Simulation summary

rutile-type SiO2 by GGA-PBE → CBM effective mass 0.44 m0 [measured: SiO2 (amorphous): electron mass = 0.5 m_e (film, tunnelling effective mass, thermally grown thin oxide, Fowler-Nordheim tunnelling)]